DFT results

We ran r²SCAN+SOC on the hafnium tantalum carbide HfTa7C8 (P2/m, no. 10) and found that its D(E) averaged from about 0.4 eV below to about 0.4 eV above E_F is 0.288 states/eV per atom.